HfSiC2 (P63mc) / PET-OMAD-S (machine-learned potential) / atomic volume 13.0 A^3/atom
ordered GaAs0.75Sb0.25 (Cm) / GFN1-xTB (tight binding) / atomic volume 25.3 A^3/atom